compound  case  theory  remark  result
V_O with added F near the a-Al2O3/a-In3GaZn2O8 interface  distance from interface 1 into the amorphous In3GaZn2O8: 0.4 Å  hybrid DFT (HSE06)  one site in one model  total spin moment in charge state +1 0.00 μB; minimum bond length at the F atom (F–Al bond), charge state +1 1.945 angstrom; Q(F) from IAO analysis, charge state +1 -0.60 e
two-atom system of uncharged P and Sb in free space  most stable electronic state found, E = 0 for the dissociated atoms  scalar-relativistic r2SCAN  not checked against measurements  potential energy of interaction with the atoms 0.25 Å apart 8124.8 eV; potential energy of interaction with the atoms 0.3 Å apart 5422.9 eV; potential energy of interaction with the atoms 0.35 Å apart 3745.2 eV; potential energy of interaction with the atoms 0.45 Å apart 1904.8 eV; potential energy of interaction with the atoms 0.5 Å apart 1416.3 eV; potential energy of interaction with the atoms 0.6 Å apart 839.2 eV
isolated slab with 2 metal-atom layers built from bulk P42/nmc ZrO2 in the (001) orientation  indexed with a = 3.6 Å, b = 3.6 Å, c = 5.2 Å, coverage of 2 H2O per 26 Å² on each surface  one-shot HSE06 on r2SCAN+rVV10 orbitals and geometries  not checked against measurements  E_rel of the parent crystal (reference: bulk monoclinic P21/c) 96.6 meV per cation
zinc blende ZnO with Sr on 25% of the cation sites  stress-free, one quasi-random Zn36Sr12O48 cell  DFT (r2SCAN)  not checked against measurements  energy above the wurtzite phase 48.7 meV per formula unit